In₂Ru (P4/mmm), neutral indium vacancy, periodic cell with 24 atoms
functional: HSE06
N(E) within ~0.4 eV of E_F: 0.398 states/eV per atom

Bi₂ZnSc₆ (P-62m), neutral hydrogen in an interstitial position, periodic cell with 27 atoms
functional: r2SCAN+SOC
N(E) within ~0.4 eV of E_F: 1.084 states/eV per atom

europium(III) phosphate (P2₁/c), neutral oxygen vacancy (site 4 of 4), periodic cell with 24 atoms
functional: r2SCAN
N(E) within ~0.4 eV of E_F: 0.297 states/eV per atom
spin polarization near the Fermi level: 100 %
net magnetic moment of the simulation cell (spin only): 26 μB
maximum site-projected spin moment: 6.245 μB

nickel bismuthide (Cmcm), iron replacing nickel, 1-in-12 replacement
functional: BEEF-vdW
N(E) within ~0.4 eV of E_F: 0.700 states/eV per atom
spin polarization near the Fermi level: -12.90 %
net magnetic moment of the simulation cell (spin only): 2.758 μB
maximum site-projected spin moment: 2.502 μB

NbTa (Fd-3m), titanium replacing niobium, 1-in-16 replacement
functional: rev-vdW-DF2
N(E) within ~0.4 eV of E_F: 1.427 states/eV per atom

Ni2AuSn4 (R-3m), neutral Ni interstitial, 28-atom cell
functional: r2SCAN
N(E) within ~0.4 eV of E_F: 0.357 states/eV per atom

TaSi₃C₄ (Amm2), neutral tantalum vacancy, periodic cell with 32 atoms
functional: SOGGA
N(E) within ~0.4 eV of E_F: 0.099 states/eV per atom

SnCu₄Ag (F-43m)
functional: PBEsol
N(E) within ~0.4 eV of E_F: 0.366 states/eV per atom

Ti2SiN (P63/mmc), Sn substituting for Si, 1 in 8
functional: HSE06
N(E) within ~0.4 eV of E_F: 0.345 states/eV per atom

Al₃Ta₅ (Fmmm), neutral tantalum vacancy (11-fold site), periodic cell with 32 atoms
functional: PBEsol
N(E) within ~0.4 eV of E_F: 0.564 states/eV per atom

In₄SnMgSe₈ (R3m), neutral magnesium-on-indium antisite (4-fold site), periodic cell with 28 atoms
functional: rev-vdW-DF2
N(E) within ~0.4 eV of E_F: 0.198 states/eV per atom

NiYP₂ (I-4m2), tellurium replacing phosphorus, 1-in-18 replacement
functional: HSE06
N(E) within ~0.4 eV of E_F: 0.235 states/eV per atom

AlCu₄Ni₂ (R3m), cadmium replacing copper (site 2 of 4), 25% Cd substitution
functional: LDA
N(E) within ~0.4 eV of E_F: 0.742 states/eV per atom
spin polarization near the Fermi level: -5.96 %
net magnetic moment of the simulation cell (spin only): 0.123 μB
maximum site-projected spin moment: 0.115 μB

CuRh₂Zr (P4/mmm)
functional: SOGGA
N(E) within ~0.4 eV of E_F: 0.849 states/eV per atom

In₇Ir₂Ca (I4/mmm), neutral iridium vacancy, periodic cell with 30 atoms
functional: vdW-DF3-opt2
N(E) within ~0.4 eV of E_F: 0.477 states/eV per atom

Nb₃ScBa₄O₁₂ (Im-3m), neutral barium vacancy, periodic cell with 40 atoms
functional: PBEsol
N(E) within ~0.4 eV of E_F: 0.200 states/eV per atom